Within r²SCAN, Al8Fe4Y in I4/mmm, tetragonal is found to have a V/N of 14.6 Å³ per atom.